Computed values

La-Pt-Zn compound La$_4$Pt$_3$Zn in Pmm2
functional: r2SCAN meta-GGA
calculated VBM–CBM gap: 0.00 eV

Mg-Zr-Co compound Mg$_3$ZrCo$_8$ in P3m1
functional: r2SCAN meta-GGA
E$_{form}$: -0.07 eV atom⁻¹

Zn4In2O7 in P63/mmc
functional: r2SCAN meta-GGA
electron effective mass: 0.22 mₑ

YMn₆Ga₆ in Imm2
functional: r2SCAN meta-GGA
smallest manganese–manganese separation d$_{min}$: 2.54 angstrom
closest Mn–Ga contact distance: 2.61 angstrom
smallest gallium–gallium separation d$_{min}$: 2.65 angstrom
closest Y–Ga contact distance: 2.96 angstrom

La-Y-Zr compound La$_{14}$YZr in P4/mmm
functional: r2SCAN meta-GGA
remark: metallic, and in good metals electrons carry most of the heat
Pugh's ratio B/G: 2.28
v$_l$: 2.54 km/s
speed of sound (transverse waves): 1.34 km/s
mean sound speed: 1.50 km/s
θ$_D$: 135 K
lower limit of lattice thermal conductivity: 0.27 W/(m K)

Ba4SrAu in P21/m
functional: r2SCAN meta-GGA
closest Ba–Au contact distance: 3.28 angstrom
closest Ba–Sr contact distance: 4.09 angstrom

Y-Ni-Sn compound Y$_3$NiSn$_7$ in Amm2
functional: r2SCAN meta-GGA
ρλ along the worst axis: 37.3 ×10⁻¹⁶ Ω m²

Mg-In-Sn compound Mg$_4$In$_7$Sn in P-1
functional: r2SCAN meta-GGA
absorption cross section per unit volume of a small sphere in water from 400 to 700 nm: 4.0 μm²/μm³
absorption cross section per unit volume of a small sphere in water from 700 to 1350 nm: 1.2 μm²/μm³

Y-Ni-Ga compound YNi$_3$Ga$_4$ in P4/mmm
functional: r2SCAN meta-GGA
color coordinate L*: 80
CIE 1976 a* coordinate: 1
CIE 1976 b* coordinate: 6
CIE 1976 a,b chroma: 6

rubidium potassium magnesium bromide Rb$_3$K$_3$MgBr$_8$ in R-3m
functional: r2SCAN+rVV10
in-plane (ab) hole effective mass: 7.1 mₑ
hole effective mass along c: 11 mₑ

Mn-Co compound MnCo$_2$ in I4/mmm
functional: r2SCAN meta-GGA
C11: 280 GPa
C12: 130 GPa
C13: 134 GPa
C33: 257 GPa
C44: 147 GPa
C66: 149 GPa

Tl$_3$BO$_3$ in P6$_3$/m
functional: GW (G0W0@r2SCAN)
calculated minimum direct band gap: 2.62 eV
spectral weight of the quasiparticle peak at the VBM: 0.77
quasiparticle weight at the conduction band minimum: 0.82
calculated band gap with SOC: 2.49 eV
calculated lowest direct energy gap with spin–orbit effects: 2.61 eV

Zr-In compound ZrIn$_3$ in I4/mmm
functional: r2SCAN meta-GGA
absorption cross section per unit volume of a small sphere in water from 400 to 700 nm: 9.6 μm²/μm³
absorption cross section per unit volume of a small sphere in water from 700 to 1350 nm: 3.3 μm²/μm³

PtTe5 in P2/m
functional: r2SCAN+rVV10
bare conduction-electron plasma energy E$_p$: 2.85 eV
lowest of the three principal unscreened plasma energies: 1.46 eV
energy of the lowest plasmon mode: 17.92 eV
plasmonic FOM (−Re ε/Im ε) at 633 nm: 0.53
solar absorptance of an opaque sample: 33 %
luminous transmittance T$_{lum}$ for a 10 nm thin film: 17 %

Mg₈IrBi₂ in C2/m
functional: r2SCAN meta-GGA
average interband ε₂ between 800 and 2500 nm: 24

HoAsSe in Pnma
functional: r2SCAN meta-GGA
absorption cross section per unit volume of a small sphere in water from 400 to 700 nm: 14 μm²/μm³
absorption cross section per unit volume of a small sphere in water from 700 to 1350 nm: 3.2 μm²/μm³

Zn3CoO4 in Pmn21
functional: r2SCAN+U
Pugh's ratio B/G: 3.74
v$_l$: 6.02 km/s
speed of sound (transverse waves): 2.67 km/s
mean sound speed: 3.02 km/s
θ$_D$: 394 K
lower limit of lattice thermal conductivity: 1.2 W/(m K)

Y2MgAg2 in P4/mbm
functional: r2SCAN meta-GGA
smallest silver–silver separation d$_{min}$: 2.89 angstrom
closest Y–Ag contact distance: 2.98 angstrom
closest Mg–Ag contact distance: 3.13 angstrom

Th$_3$PN$_6$ in Cmc2$_1$
functional: r2SCAN meta-GGA
E$_{form}$: -1.50 eV atom⁻¹

Sm2Mo2C3 in C2/m
functional: r2SCAN meta-GGA
average Sm Bader charge: 1.56 e
average Mo Bader charge: 0.93 e
average C Bader charge: -1.66 e

W-Fe-Ni compound WFe$_2$Ni in P4/mmm
functional: r2SCAN meta-GGA
E$_{form}$: 0.20 eV atom⁻¹

Y10Ga3Bi3 in P-62m
functional: r2SCAN meta-GGA
electron count per formula unit in the interstitial region: 0.28

Sr3CuZn2 in Pnma
functional: r2SCAN meta-GGA
occupation n_3d per Cu atom: 9.9
barycentre of the filled part of the Cu 3d band referenced to the Fermi energy: -3.03 eV
occupation n_3d per Zn atom: 10
barycentre of the filled part of the Zn 3d band referenced to the Fermi energy: -7.36 eV

La-Ru-Ir compound La$_8$RuIr$_5$ in I-4
functional: r2SCAN meta-GGA
N(E$_F$): 0.60 per eV per atom

Li$_2$FeSiO$_4$ in P2$_1$/c
functional: r2SCAN+U
E$_{form}$: -2.49 eV atom⁻¹

CaLaCrSnO$_6$ in Pc
functional: r2SCAN+U
effective density of states in the valence band at 300 K: 1.4e+20 cm⁻³
energy separation to the next valence band of the same spin: 0.00 eV
absolute VBM↑–VBM↓ separation: 1.26 eV

yttrium technetium oxide Y$_6$TcO$_{12}$ in R-3
functional: r2SCAN meta-GGA
conduction-band density-of-states effective mass: 5.5 mₑ
effective conduction band density of states (300 K): 3.2e+20 cm⁻³
gap to the next-higher conduction band in the same spin channel: 0.00 eV
energy distance to the bottom of the conduction band of opposite spin: 0.41 eV
m$_h$: 8.2 mₑ
density of states effective mass of holes: 11 mₑ

cesium lead zinc oxide Cs$_2$PbZnO$_4$ in I-4
functional: r2SCAN meta-GGA
closest Zn–O contact distance: 1.96 angstrom
closest Pb–O contact distance: 2.08 angstrom
closest Cs–O contact distance: 3.03 angstrom

Sc-Zr-Ru-Ga compound ScZrRuGa in P4mm
functional: r2SCAN meta-GGA
ω$_p$: 2.53 eV
rms Fermi velocity ⟨v_F²⟩^(1/2): 3.61 ×10⁵ m/s
interconnect figure of merit ρλ: 30.3 ×10⁻¹⁶ Ω m²
ω$_p$,min: 2.10 eV
largest intraband plasma frequency: 3.22 eV
product of resistivity and electron mean free path along the most favourable axis: 19.7 ×10⁻¹⁶ Ω m²

CaAl$_2$SiN$_4$ in Pmn2$_1$
functional: r2SCAN meta-GGA
ΔE(VB1–VB2): 0.15 eV

Y2SiO4(CO3) in P-1
functional: r2SCAN meta-GGA
E$_{form}$: -3.11 eV atom⁻¹

Pd$_6$GeBi in P4/mmm
functional: r2SCAN meta-GGA
occupation n_4d per Pd atom: 9.3
barycentre of the filled part of the Pd 4d band referenced to the Fermi energy: -3.11 eV
occupation n_4s per Ge atom: 1.5
barycentre of the filled part of the Ge 4s band referenced to the Fermi energy: -8.99 eV
occupation n_4p per Ge atom: 2.5
barycentre of the filled part of the Ge 4p band referenced to the Fermi energy: -4.78 eV